Computed values

We ran PBE+U on hexagonal LiFeGeO4 [P6222, #180] and found that its V/N is 15.8 Å³ per atom.